Calculated properties

## gaseous hexafluorobutadiene (C4F6), C atom (bonded to 2 F and C; one of 2 alike), isolated molecular species
HSE06 ΔSCF on r2SCAN+rVV10 geometries results
binding energy Eb of the carbon 1s level with respect to the vacuum level on a scale anchored to one measured peak: 296.27 eV
carbon 1s core-electron binding energy shift (ΔCEBE) from C bonded to 4 H in gaseous CH4: 5.43 eV

## monoclinic gallium sesquioxide, complex of a C-for-O substitution and a N-for-O substitution (C_O–N_O), charge -1, at a 3-fold site of O, C1 but nearly Cs symmetry
RPBE at r2SCAN's lattice results
C–N bond length at the defect: 1.553 Å

## gas-phase ion-pair formation e⁻ + MoCl5(NMe3) → MoCl4(NMe3)⁺ + Cl⁻ + e⁻
PBE0-D3(BJ)//ωB97X-D3(BJ) results
remark: not checked against measurements
0 K thermochemical limit for the reaction: 6.17 eV

## aqueous conversion of [Hf(C3H4O3)(OH)2(H2O)3] (pentagonal bipyramidal, singlet, ligand bound by 1 alcohol O and 1 carboxyl O) to [Hf(C3H5O3)(OH)3(H2O)] (octahedral, singlet, ligand bound by 1 alcohol OH and 1 carboxyl O, protonated at coordinated alcohol O), balanced by liquid water; ligand, in any protonation state: L-lactate
PBE0-D3(BJ)/SMD//B3LYP-D4 with no outer waters results
remark: not checked against measurements
change in standard Gibbs free energy at 25 °C: -21.7 kJ mol⁻¹